First-principles data

| Formula | Symmetry | Method | Remark | Highest-frequency Γ mode without LO–TO splitting [1/cm] |
|---|---|---|---|---|
| PdPtBr4 | Pc, #7 | LDA | without LO-TO splitting | 260 |
| Ba2OI2 | Ibam, #72 | MACE-MPA-0 (machine-learned potential) | without LO-TO splitting | 377 |